Po [Pm-3m], (111) surface, 11.4 Å film
functional: r2SCAN+SOC
remark: doubtful
density of states within about 0.2 eV of the Fermi level: 0.773 states/eV per atom

PbSnSSe [P2_1/m, monoclinic], Br on the Se site, substituted fraction x = 1/8
functional: r2SCAN+rVV10+SOC
remark: doubtful: the cells may differ in a second way, such as a distortion that only some of them made, so their differences needn't come from the stated change
calculated gap between filled and empty levels: 0.000 eV

MgZn2Te3 [I-4m2, tetragonal]
functional: DD-RSH-CAM
calculated widest gap near the Fermi level: 2.824 eV
calculated gap between filled and empty levels: 2.824 eV

MgZn5STe4Se [Pm, monoclinic]
functional: r²SCAN
hole mass (harmonic mean over directions): 0.283 m_e
energy of mixing from MgZn5SSe5 and MgZn5STe5 in the Pm structure: 17.16 meV/atom

La3LuCo2Sn5 [Cm, monoclinic]
functional: HSE
energy of formation: -0.55 eV per atom

cubic perovskite CsCdF3 [Pm-3m], Al substituting for Cd, 1 in 7
functional: r²SCAN
remark: doubtful
substitution energy: -2.97 eV

W2MoAl3N6 [P3m1, trigonal], neutral W-on-Mo antisite, 48-atom supercell, referenced to the pure elements
functional: GGA-PBEsol
remark: doubtful: the cells may differ in a second way, such as a distortion that only some of them made, so their differences needn't come from the stated change
defect formation energy: -0.12 eV

scheelite-type CaMoO4 (001) surface [I4_1/a, tetragonal], thickness t = 5.7 Å
functional: DFT-LDA
ionization potential: 7.60 eV

Pd3Sn2S2 [I2_13, cubic], Te on the S site, substituted fraction x = 1/8
functional: DFT-LDA
density of states within about 0.4 eV of the Fermi level: 0.333 states/eV per atom

MgSiO3 post-perovskite [Cmcm, orthorhombic], Re on the Mg site, dopant: Re, 25%
functional: GGA-PBEsol
remark: doubtful: two programs disagree under PBEsol
largest spin moment on one atom: 0.510 μB

FeNiGa2 [P4/mmm], Ru substituting for Fe, 1 in 8
functional: r²SCAN
lattice constant a: 4.192 Å
lattice constant c: 2.820 Å
mean distance from the doped site to its 8 nearest neighbours: 2.541 Å
change in volume per atom: 5.761 %

CaS2O6, atomically thin sheet
functional: HSE
ionization potential: 9.26 eV

Hf3Co2Au3 (10-10) surface [P-62m, hexagonal], thickness t = 6.0 Å
functional: GGA-PBEsol
work function: 3.98 eV

Ca2AlGeP [P2_1/m, monoclinic], neutral missing Al atom, 30-atom host supercell
functional: BLYP
remark: doubtful
net spin moment of the cell: 0.247 μB
largest spin moment on one atom: 0.046 μB

Ag4Cu3 [I4mm, tetragonal]
functional: r2SCAN+SOC
remark: doubtful: it includes the strain energy of another functional's geometry
energy of formation: 0.08 eV per atom

SrPt3Si2 (10-10) surface [P6_3/mmc, hexagonal], thickness t = 10.9 Å
functional: r²SCAN
mean distance to the nearest neighbour: 2.507 Å
distance between the film's outermost nuclei: 9.513 Å
shortest distance between two atoms: 2.240 Å